Relaxed structures from a DFT study of interstitial O near the interface of monoclinic HfO2(001) on amorphous SiO2

They can include metastable forms and reference structures, such as a clean host or a free molecule. Learned potentials proposed many of the starting structures, and made any amorphous part.

A periodic cell (Hf50O179Si39), relaxed in HSE06:
268
Lattice="11.4649 0 0 0.1224 11.5557 0 0 0 26.6217" pbc="T T T"
O 10.511 1.809 0.139
O 0.519 4.061 0.079
O 2.901 8.617 0.131
O 7.953 8.803 0.103
O 3.471 11.311 0.103
O 1.18 6.724 0.218
O 6.23 4.126 0.313
O 2.822 2.287 0.534
O 9.641 5.302 0.496
O 0.617 9.307 0.55
O 7.482 0.227 0.679
Hf 5.714 11.389 0.713
O 5.466 6.991 0.82
Hf 3.554 6.763 1.017
Hf 10.026 9 0.991
Hf 0.817 2.223 1.236
Hf 7.816 4.466 1.27
Hf 9.161 0.764 1.444
Hf 4.792 3.176 1.39
Hf 0.167 5.578 1.591
Hf 2.457 10.099 1.577
Hf 6.864 7.967 1.688
O 1.24 0.308 1.793
O 8.361 2.663 1.834
O 3.679 4.864 1.771
O 5.911 9.71 1.907
O 10.665 7.337 2.005
O 5.538 1.446 2.377
O 10.188 10.677 2.438
O 7.804 6.156 2.477
O 0.973 3.773 2.55
O 3.353 8.369 2.6
O 8.665 8.666 2.729
O 10.877 1.743 2.756
O 6.362 4.013 2.836
O 1.77 6.279 2.78
O 3.936 10.972 2.778
O 10.399 5.118 3.245
O 8.225 0.558 3.347
O 3.632 2.85 3.256
O 1.325 9.749 3.302
O 5.975 7.589 3.529
Hf 0.281 0.004 3.674
Hf 7.219 2.296 3.709
Hf 2.7 4.613 3.687
Hf 9.559 6.972 3.722
Hf 4.917 9.352 3.76
Hf 4.054 1.05 4.05
Hf 1.848 7.931 4.143
Hf 8.744 10.284 4.134
Hf 10.934 3.347 4.166
Hf 6.397 5.682 4.184
O 2.016 0.807 4.403
O 8.928 3.076 4.489
O 4.399 5.41 4.465
O 11.301 7.587 4.546
O 6.733 10.048 4.473
O 5.959 1.308 5.071
O 1.392 3.641 5.094
O 8.3 5.928 5.125
O 10.635 10.552 5.082
O 3.734 8.253 5.174
O 11.226 1.463 5.34
O 6.683 3.779 5.389
O 2.15 6.091 5.379
O 9.031 8.385 5.371
O 4.458 10.726 5.357
O 3.694 2.022 5.937
O 1.46 8.953 5.942
O 10.586 4.344 5.986
O 8.384 11.213 6.014
O 6.046 6.578 6.068
Hf 1.683 1.746 6.276
Hf 10.937 8.65 6.34
Hf 6.373 10.961 6.316
Hf 8.565 4.045 6.351
Hf 4.02 6.373 6.36
Hf 10.001 0.422 6.748
Hf 5.424 2.751 6.739
Hf 0.87 5.092 6.758
Hf 7.785 7.354 6.793
Hf 3.204 9.664 6.75
O 8.951 2.163 7.041
O 2.193 11.432 7.009
O 4.451 4.526 7.101
O 6.786 9.115 7.104
O 11.379 6.871 7.177
O 6.341 1.037 7.714
O 1.755 3.37 7.684
O 10.996 10.273 7.699
O 8.671 5.661 7.756
O 4.111 7.968 7.774
O 0.204 1.312 7.922
O 7.113 3.638 7.998
O 2.557 5.937 7.992
O 9.437 8.22 8.032
O 4.898 10.535 7.953
O 2.144 9.34 8.527
O 4.451 2.467 8.584
O 11.35 4.807 8.594
O 9.065 0.157 8.683
O 6.799 7.074 8.7
Hf 8.043 1.91 8.934
Hf 3.451 4.235 8.942
Hf 1.204 11.133 8.865
Hf 10.308 6.524 9.03
Hf 5.794 8.834 8.969
Hf 4.908 0.609 9.305
Hf 0.266 2.96 9.292
Hf 7.219 5.222 9.434
Hf 2.627 7.556 9.417
Hf 9.492 9.805 9.424
O 2.869 0.369 9.537
O 9.708 2.847 9.519
O 7.487 9.652 9.737
O 5.197 4.959 9.822
O 0.615 7.14 9.867
O 2.153 3.217 10.255
O 11.427 10.123 10.288
O 6.795 0.854 10.377
O 9.048 5.497 10.38
O 4.541 7.79 10.385
O 0.598 1.057 10.489
O 7.425 3.342 10.59
O 2.947 5.622 10.592
O 5.247 10.294 10.569
O 9.787 7.969 10.713
O 4.514 1.592 11.106
O 2.218 8.763 11.065
O 11.371 3.925 11.173
O 9.149 10.67 11.332
Hf 2.53 1.309 11.354
Hf 9.342 3.598 11.546
O 6.8 6.13 11.481
Hf 4.811 5.961 11.591
Hf 0.248 8.196 11.621
Hf 7.193 10.506 11.709
Hf 10.752 0.09 11.753
O 9.638 1.682 11.856
Hf 6.342 2.212 11.926
Hf 3.894 9.546 11.878
Hf 1.617 4.603 11.98
O 2.763 11.116 12.146
Hf 8.472 7.023 12.336
O 1.527 6.745 12.426
O 7.44 8.727 12.355
O 5.138 3.949 12.478
O 2.652 2.927 12.767
O 11.02 9.719 12.937
O 9.386 4.987 13.027
O 4.008 7.758 12.965
O 7.413 0.633 13.121
O 10.562 7.07 13.133
O 7.787 3.039 13.181
O 5.21 10.679 13.218
O 3.371 5.41 13.289
O 0.277 0.633 13.372
O 0.867 9.341 13.422
Si 4.061 3.275 13.524
Si 2.732 6.897 13.5
O 4.947 1.808 13.615
O 0.511 4.746 13.62
Si 10.634 5.576 13.888
Si 8.211 1.764 14.094
Si 4.688 0.286 14.273
O 7.976 6.928 14.287
O 9.78 1.831 14.553
O 3.12 0.367 14.663
Si 10.984 0.773 14.777
O 2.111 7.584 14.84
Si 1.131 8.865 15.03
O 3.784 3.544 15.054
O 10.29 11.006 15.247
O 10.43 5.441 15.491
O 7.527 1.806 15.556
O 5.496 0.243 15.662
O 11.195 8.594 15.724
O 0.745 0.983 15.831
Si 7.944 7.54 15.754
O 8.626 9.028 15.764
O 1.885 10.049 15.793
Si 2.102 0.077 15.875
Si 10.038 9.68 16.118
O 6.455 7.724 16.349
Si 6.321 1.359 16.504
Si 4.175 3.61 16.603
O 5.465 2.682 16.866
O 4.414 5.175 16.872
O 8.677 6.631 16.898
Si 10.037 5.782 17.015
O 2.849 0.395 17.26
O 2.943 3.046 17.483
O 4.261 7.751 17.627
O 11.197 6.695 17.684
Si 5.808 8.252 17.721
O 10.152 10.052 17.668
O 6.821 0.708 17.889
O 6.08 9.823 17.859
O 2.251 6.099 18.025
Si 3.837 6.218 17.962
O 9.889 4.526 18.07
Si 2.689 1.655 18.267
O 1.191 1.616 18.817
Si 0.873 6.409 18.781
Si 6.751 10.943 18.809
O 6.387 7.616 19.106
Si 9.823 10.465 19.186
O 4.539 5.772 19.348
O 3.805 1.526 19.407
O 8.215 10.537 19.387
O 10.412 0.319 19.504
Si 10.489 4.319 19.59
O 0.426 5.128 19.658
O 1.076 7.708 19.694
Si 0.055 1.405 19.934
O 10.724 2.794 20.029
Si 5.843 6.424 20.041
O 5.697 11.187 20.011
O 7.05 5.385 20.237
O 10.497 9.356 20.155
O 1.582 10.127 20.501
Si 4.571 0.755 20.595
Si 0.521 8.894 20.605
O 9.524 4.913 20.735
O 0.831 0.96 21.303
O 5.55 1.804 21.322
Si 8.085 4.997 21.417
O 3.397 0.111 21.529
O 5.324 6.866 21.518
Si 1.95 11.257 21.619
O 7.58 3.552 22.012
O 5.086 4.244 22.036
O 0.476 8.415 22.148
Si 6.074 2.986 22.271
Si 4.944 5.749 22.625
O 8.127 6.173 22.554
O 1.593 10.601 23.072
O 3.471 5.87 23.207
Si 0.686 9.294 23.481
O 5.978 2.367 23.775
O 5.946 5.888 23.885
Si 7.369 6.618 23.931
O 10.713 9.741 24.03
O 7.134 8.185 24.226
O 10.158 0.662 24.36
O 1.746 4.539 24.421
O 11.189 2.968 24.451
O 8.254 10.443 24.541
O 3.514 1.413 24.601
Si 3.222 5.123 24.63
O 1.35 8.405 24.643
O 10.78 5.514 24.76
Si 9.787 10.753 24.849
Si 4.814 2.383 24.877
O 4.206 3.866 24.939
Si 0.336 4.323 25.089
Si 11.096 1.592 25.24
O 8.209 6.03 25.184
Si 7.272 9.398 25.307
O 1.142 1.088 25.71
Si 9.713 6.216 25.745
O 3.439 6.14 25.803
O 5.943 10.169 25.752
Si 2.781 1.084 26.005
O 10.165 7.716 26.023
Si 1.4 8.209 26.235
O 5.253 1.801 26.346
O 9.972 10.755 26.463

A periodic cell (Hf50O179Si39), relaxed in HSE06:
268
Lattice="11.4649 0 0 0.1224 11.5557 0 0 0 26.6217" pbc="T T T"
O 10.496 1.831 0.113
O 0.52 4.08 0.058
O 2.875 8.645 0.098
O 7.938 8.834 0.103
O 3.453 11.329 0.095
O 1.182 6.734 0.226
O 6.171 4.154 0.313
O 2.786 2.303 0.521
O 9.627 5.299 0.515
O 0.587 9.312 0.522
O 7.451 0.259 0.636
Hf 5.684 11.406 0.694
O 5.456 7.019 0.762
Hf 3.548 6.785 0.959
Hf 9.999 9.013 0.979
Hf 0.787 2.234 1.223
Hf 7.768 4.484 1.257
Hf 9.126 0.784 1.413
Hf 4.738 3.196 1.394
Hf 0.133 5.586 1.588
Hf 2.415 10.103 1.557
Hf 6.829 7.988 1.677
O 1.203 0.316 1.781
O 8.319 2.682 1.82
O 3.63 4.904 1.764
O 5.869 9.728 1.895
O 10.636 7.352 2.007
O 5.482 1.453 2.368
O 10.139 10.69 2.41
O 0.921 3.778 2.545
O 7.755 6.167 2.468
O 3.299 8.36 2.572
O 10.832 1.748 2.74
O 8.626 8.668 2.719
O 6.314 4.019 2.831
O 1.69 6.272 2.822
O 3.877 10.967 2.777
O 3.56 2.856 3.23
O 10.336 5.117 3.229
O 8.159 0.559 3.296
O 1.266 9.742 3.276
O 5.903 7.582 3.495
Hf 0.23 0.005 3.654
Hf 7.165 2.295 3.693
Hf 2.639 4.621 3.695
Hf 9.509 6.972 3.712
Hf 4.856 9.351 3.748
Hf 3.993 1.057 4.03
Hf 1.791 7.933 4.133
Hf 8.685 10.298 4.103
Hf 10.877 3.355 4.157
Hf 6.334 5.69 4.178
O 1.958 0.792 4.407
O 8.875 3.05 4.502
O 4.34 5.39 4.483
O 6.674 10.032 4.46
O 11.247 7.562 4.563
O 5.885 1.317 5.039
O 10.568 10.556 5.049
O 1.329 3.641 5.1
O 8.237 5.934 5.118
O 3.669 8.251 5.163
O 11.176 1.47 5.329
O 4.401 10.724 5.348
O 6.628 3.781 5.388
O 2.093 6.082 5.414
O 8.976 8.387 5.368
O 3.622 2.052 5.899
O 1.391 8.975 5.92
O 8.306 11.286 5.934
O 10.524 4.386 5.958
O 5.981 6.592 6.052
Hf 1.621 1.745 6.274
Hf 8.507 4.061 6.344
Hf 10.88 8.628 6.336
Hf 6.307 10.961 6.296
Hf 3.956 6.359 6.378
Hf 9.931 0.422 6.708
Hf 5.345 2.752 6.718
Hf 3.139 9.654 6.745
Hf 0.802 5.073 6.784
Hf 7.725 7.349 6.789
O 2.175 11.449 7.035
O 8.979 2.228 7.105
O 4.401 4.536 7.144
O 6.736 9.12 7.096
O 11.352 6.867 7.231
O 10.912 10.281 7.641
O 6.24 1.05 7.659
O 1.685 3.361 7.705
O 8.602 5.659 7.765
O 4.036 7.96 7.771
O 0.141 1.296 7.928
O 4.82 10.521 7.937
O 7.051 3.629 7.995
O 2.487 5.92 8.043
O 9.386 8.194 8.022
O 8.877 0.095 8.527
O 4.312 2.43 8.536
O 2.05 9.306 8.511
O 11.201 4.725 8.607
O 6.697 7.037 8.68
Hf 7.948 1.881 8.895
Hf 5.701 8.809 8.944
Hf 1.137 11.123 8.856
Hf 3.364 4.212 8.975
Hf 10.274 6.522 9.06
Hf 4.752 0.602 9.289
Hf 0.21 2.906 9.35
Hf 9.418 9.828 9.347
Hf 7.133 5.211 9.435
Hf 2.536 7.559 9.461
O 2.758 0.251 9.667
O 7.427 9.553 9.703
O 9.679 2.503 9.794
O 5.131 4.885 9.874
O 0.575 7.104 9.925
O 11.314 10.127 10.182
O 6.633 0.855 10.257
O 2.067 3.185 10.297
O 8.998 5.403 10.383
O 4.471 7.737 10.399
O 0.519 1 10.514
O 7.381 3.301 10.542
O 5.179 10.23 10.531
O 2.876 5.607 10.646
O 9.741 7.921 10.721
O 4.369 1.635 11.068
O 2.166 8.832 11.124
O 9.027 10.91 11.132
O 11.302 3.898 11.223
Hf 2.372 1.211 11.512
Hf 9.278 3.644 11.549
O 6.752 6.11 11.509
Hf 4.749 5.926 11.637
Hf 7.108 10.456 11.592
Hf 0.162 8.23 11.718
Hf 6.177 2.211 11.81
Hf 10.833 11.491 11.776
Hf 3.898 9.474 11.927
Hf 1.594 4.593 12.032
O 7.541 8.744 12.345
Hf 8.444 7.024 12.373
O 3.085 11.156 12.363
O 5.062 3.867 12.536
O 9.713 1.663 12.562
O 1.506 6.862 12.592
O 11.079 9.818 12.711
O 7.292 0.66 12.843
O 2.587 2.887 12.819
O 4.045 7.701 13.012
O 0.717 0.62 13.128
O 7.695 3.045 13.064
O 9.381 4.95 13.066
O 5.547 10.545 13.121
O 10.515 7.068 13.177
O 3.326 5.378 13.292
Si 8.4 1.67 13.515
O 4.85 1.621 13.601
Si 4.023 3.106 13.558
O 0.493 4.763 13.645
Si 2.76 6.872 13.61
Si 10.613 5.576 13.932
Si 5.167 0.104 14.27
O 8.055 6.93 14.34
O 1.673 9.788 14.261
Si 0.875 11.242 14.44
O 8.822 1.492 15.096
O 3.784 3.42 15.081
O 2.351 7.391 15.089
O 10.863 10.97 15.087
O 4.093 11.081 15.146
O 6.306 0.436 15.378
O 10.432 5.399 15.531
O 1.603 0.401 15.64
Si 1.683 8.797 15.558
O 9.045 9.037 15.567
Si 8.207 7.645 15.758
O 7.99 2.351 15.897
O 0.155 8.659 16.035
Si 10.401 9.746 16.052
Si 2.972 11.146 16.285
O 6.751 7.941 16.378
Si 6.697 1.509 16.515
Si 4.307 3.581 16.582
O 2.542 9.618 16.668
O 5.642 2.697 16.773
O 4.539 5.158 16.761
O 8.913 6.79 16.966
Si 10.184 5.807 17.072
O 10.186 10.305 17.542
O 3.402 0.382 17.562
O 3.158 3.036 17.572
O 11.476 6.593 17.639
O 4.519 7.703 17.599
Si 6.02 8.311 17.752
O 6.988 0.777 17.91
Si 4.08 6.18 17.925
O 6.162 9.9 17.911
O 2.506 6.075 18.138
O 9.972 4.613 18.186
Si 2.929 1.678 18.411
O 1.374 1.513 18.765
Si 1.089 6.384 18.811
Si 6.876 11.017 18.831
O 6.597 7.664 19.135
Si 9.941 10.536 19.11
O 4.88 5.675 19.233
O 8.338 10.585 19.393
O 10.549 0.346 19.546
O 3.895 1.731 19.69
Si 10.646 4.347 19.665
O 0.587 5.15 19.722
O 1.234 7.713 19.692
Si 0.239 1.403 19.913
O 10.944 2.808 19.995
Si 6.068 6.423 20.022
O 10.64 9.348 19.965
O 5.807 11.282 20.01
O 7.295 5.429 20.29
Si 0.624 8.913 20.546
O 1.7 10.136 20.503
Si 4.702 0.789 20.722
O 9.72 4.86 20.886
O 1.015 0.983 21.291
O 5.74 1.735 21.505
Si 8.259 5.008 21.516
O 5.412 6.833 21.455
O 3.54 0.046 21.601
Si 2.074 11.245 21.64
O 5.183 4.217 22
O 7.697 3.587 22.116
O 0.468 8.464 22.095
Si 6.195 3.007 22.362
Si 5.001 5.728 22.563
O 8.245 6.194 22.642
O 3.515 5.848 23.12
O 1.642 10.592 23.076
Si 0.689 9.307 23.451
O 5.976 5.881 23.843
O 6.044 2.472 23.892
Si 7.384 6.626 23.962
O 10.723 9.775 24.003
O 7.128 8.19 24.237
O 10.141 0.687 24.341
O 11.224 2.98 24.424
O 1.71 4.652 24.374
O 8.25 10.449 24.52
O 3.525 1.44 24.595
Si 3.211 5.174 24.569
O 1.312 8.383 24.615
O 10.719 5.501 24.758
Si 9.781 10.771 24.827
Si 4.804 2.434 24.904
O 4.148 3.897 24.934
Si 0.327 4.35 25.07
Si 11.094 1.608 25.216
O 8.155 6.037 25.262
Si 7.263 9.419 25.3
O 1.132 1.085 25.688
O 3.437 6.214 25.723
O 5.929 10.188 25.733
Si 9.682 6.212 25.767
Si 2.769 1.101 25.989
O 10.145 7.712 26.022
Si 1.375 8.212 26.211
O 5.211 1.832 26.373
O 9.956 10.77 26.442

A periodic cell (Hf50O179Si39, charge -1, net moment 1 μB), relaxed in HSE06:
268
Lattice="11.4649 0 0 0.1224 11.5557 0 0 0 26.6217" pbc="T T T"
O 10.479 1.858 0.147
O 0.509 4.109 0.087
O 2.852 8.674 0.122
O 7.917 8.857 0.137
O 3.437 11.354 0.126
O 1.152 6.764 0.234
O 6.147 4.184 0.344
O 2.76 2.328 0.545
O 9.605 5.327 0.542
O 0.563 9.334 0.546
O 7.439 0.286 0.65
Hf 5.671 11.435 0.716
O 5.422 7.054 0.796
Hf 3.514 6.813 0.99
Hf 9.974 9.041 1.014
Hf 0.764 2.256 1.266
Hf 7.742 4.512 1.295
Hf 4.711 3.224 1.43
Hf 9.101 0.816 1.454
Hf 0.101 5.614 1.62
Hf 2.381 10.126 1.593
Hf 6.793 8.021 1.718
O 1.173 0.342 1.815
O 3.593 4.928 1.782
O 8.294 2.71 1.855
O 5.831 9.766 1.921
O 10.6 7.378 2.036
O 5.446 1.471 2.39
O 10.102 10.714 2.435
O 7.715 6.195 2.496
O 0.88 3.804 2.573
O 3.258 8.383 2.597
O 10.799 1.766 2.778
O 1.652 6.298 2.841
O 8.59 8.695 2.759
O 3.828 10.985 2.822
O 6.279 4.04 2.86
O 8.117 0.581 3.321
O 3.522 2.882 3.256
O 10.293 5.138 3.251
O 1.218 9.764 3.301
O 5.865 7.614 3.527
Hf 0.185 0.025 3.703
Hf 7.121 2.316 3.733
Hf 2.593 4.647 3.729
Hf 9.466 6.996 3.757
Hf 4.81 9.379 3.791
Hf 3.94 1.081 4.07
Hf 10.831 3.377 4.197
Hf 6.293 5.716 4.218
Hf 1.738 7.958 4.171
Hf 8.637 10.325 4.154
O 1.906 0.814 4.44
O 8.83 3.051 4.549
O 4.295 5.428 4.494
O 6.627 10.06 4.499
O 11.196 7.584 4.603
O 5.836 1.346 5.071
O 1.278 3.668 5.12
O 8.192 5.963 5.148
O 10.518 10.585 5.093
O 3.611 8.284 5.184
O 11.125 1.494 5.386
O 6.584 3.807 5.413
O 2.04 6.106 5.428
O 8.929 8.418 5.415
O 4.353 10.752 5.388
O 3.565 2.063 5.921
O 1.331 9 5.947
O 10.466 4.413 5.976
O 8.251 11.325 5.972
O 5.929 6.617 6.083
Hf 1.566 1.757 6.33
Hf 8.454 4.07 6.392
Hf 3.9 6.382 6.404
Hf 10.822 8.653 6.397
Hf 6.251 10.986 6.351
Hf 9.867 0.448 6.787
Hf 5.289 2.77 6.753
Hf 0.745 5.087 6.817
Hf 7.666 7.383 6.847
Hf 3.071 9.685 6.788
O 4.321 4.544 7.13
O 6.681 9.158 7.14
O 2.1 11.471 7.08
O 8.94 2.261 7.192
O 11.296 6.887 7.271
O 6.176 1.062 7.712
O 1.605 3.371 7.714
O 10.841 10.3 7.707
O 8.539 5.673 7.796
O 3.966 7.983 7.782
O 0.066 1.297 8.005
O 6.987 3.634 8.016
O 2.42 5.924 8.043
O 4.745 10.544 7.983
O 9.329 8.217 8.085
O 4.24 2.448 8.535
O 1.97 9.328 8.531
O 8.792 0.112 8.592
O 11.107 4.72 8.616
O 6.658 7.086 8.71
Hf 7.841 1.896 8.982
Hf 3.301 4.223 8.992
Hf 5.634 8.854 9.006
Hf 1.069 11.142 8.95
Hf 10.211 6.534 9.11
Hf 4.654 0.625 9.354
Hf 0.085 2.911 9.399
Hf 9.361 9.862 9.448
Hf 7.087 5.227 9.457
Hf 2.481 7.568 9.465
O 2.656 0.345 9.691
O 5.082 4.94 9.797
O 7.354 9.6 9.774
O 9.572 2.46 9.91
O 0.516 7.054 9.971
O 1.93 3.249 10.289
O 11.259 10.151 10.281
O 6.518 0.884 10.354
O 8.95 5.417 10.428
O 4.411 7.758 10.365
O 0.426 1.024 10.641
O 7.283 3.339 10.582
O 2.846 5.623 10.638
O 5.064 10.252 10.606
O 9.696 7.961 10.769
O 4.225 1.768 11.038
O 2.103 8.801 11.083
O 11.152 3.921 11.238
O 8.992 10.917 11.249
O 6.723 6.163 11.475
Hf 2.292 1.334 11.597
Hf 9.124 3.624 11.632
Hf 4.727 6.009 11.579
Hf 7.011 10.475 11.674
Hf 0.149 8.263 11.76
Hf 5.983 2.217 11.947
Hf 1.401 4.709 11.961
Hf 10.791 11.51 11.969
Hf 3.74 9.483 12.067
O 2.874 11.186 12.305
Hf 8.418 7.054 12.377
O 7.499 8.763 12.398
O 4.996 4.03 12.51
O 1.472 6.796 12.549
O 9.585 1.655 12.828
O 2.485 3.095 12.805
O 11.181 9.836 12.827
O 7.199 0.611 12.931
O 4.133 7.534 12.938
O 7.566 3.049 13.097
O 9.265 4.974 13.119
O 10.487 7.061 13.16
O 5.375 10.439 13.179
O 0.63 0.915 13.302
O 3.205 5.398 13.377
O 4.873 1.557 13.524
Si 3.734 3.838 13.528
O 0.385 4.744 13.64
Si 2.68 7.071 13.634
Si 8.197 1.671 13.68
O 2.305 8.864 13.778
Si 10.535 5.585 13.947
Si 4.965 0.108 14.223
O 8.111 6.996 14.378
Si 0.187 0.837 14.848
O 3.683 11.331 14.925
O 3.897 3.459 15.037
O 10.558 11.302 15.044
O 2.262 7.061 15.25
O 8.098 1.614 15.298
O 11.137 2.342 15.282
Si 1.78 8.637 15.322
O 5.984 0.173 15.485
O 0.204 8.886 15.533
O 9.046 9.175 15.547
O 10.4 5.462 15.556
Si 8.268 7.75 15.768
O 1.289 0.373 15.929
Si 10.444 9.898 15.873
Si 2.791 11.152 16.219
Si 6.797 1.325 16.253
O 6.805 7.97 16.403
O 2.531 9.564 16.413
O 5.958 2.706 16.477
Si 4.571 3.536 16.481
O 4.738 5.111 16.782
O 9.03 6.973 17.003
Si 10.249 5.924 17.085
O 10.482 10.262 17.447
O 3.337 0.234 17.538
O 3.479 2.903 17.475
O 0.13 6.681 17.593
O 4.577 7.673 17.606
O 7.155 0.76 17.727
Si 6.064 8.32 17.772
Si 4.174 6.128 17.908
O 6.218 9.906 17.942
O 2.599 5.989 18.132
O 10.013 4.744 18.216
Si 3.075 1.616 18.34
O 1.519 1.69 18.73
Si 7.04 11.051 18.727
Si 1.193 6.408 18.776
Si 10.139 10.557 18.986
O 6.635 7.673 19.162
O 8.528 10.607 19.218
O 4.944 5.658 19.25
O 10.734 0.383 19.417
O 4.046 1.639 19.613
Si 10.696 4.404 19.675
O 0.625 5.224 19.721
O 1.381 7.729 19.67
Si 0.374 1.473 19.847
O 10.791 9.391 19.909
O 11.02 2.853 19.958
Si 6.108 6.429 20.043
O 6.066 11.364 19.984
O 7.346 5.451 20.328
Si 0.756 8.934 20.515
O 1.844 10.143 20.476
Si 4.858 0.771 20.691
O 9.765 4.856 20.925
O 1.156 1.008 21.215
O 5.808 1.762 21.522
O 5.429 6.84 21.468
O 3.683 0.023 21.564
Si 8.303 5.031 21.556
Si 2.201 11.265 21.6
O 5.194 4.227 22.014
O 0.554 8.513 22.071
O 7.721 3.626 22.177
Si 6.219 3.034 22.397
Si 5.009 5.737 22.575
O 8.278 6.227 22.675
O 1.721 10.636 23.038
O 3.524 5.866 23.135
Si 0.743 9.367 23.43
O 5.99 5.885 23.849
O 6.03 2.495 23.921
Si 7.388 6.646 23.983
O 10.772 9.854 23.963
O 7.109 8.205 24.265
O 10.114 0.728 24.373
O 1.697 4.694 24.394
O 11.222 3.007 24.457
O 8.273 10.431 24.524
O 3.506 1.466 24.624
Si 3.203 5.207 24.59
O 1.318 8.446 24.625
O 10.705 5.526 24.788
Si 9.798 10.788 24.833
Si 4.786 2.461 24.931
O 4.133 3.925 24.95
Si 0.32 4.381 25.102
Si 11.077 1.636 25.251
O 8.144 6.056 25.288
Si 7.262 9.439 25.324
O 1.112 1.095 25.709
O 3.425 6.249 25.742
O 5.935 10.227 25.742
Si 9.669 6.24 25.796
Si 2.747 1.124 26.019
O 10.123 7.746 26.036
Si 1.355 8.246 26.225
O 5.191 1.863 26.399
O 9.959 10.779 26.448
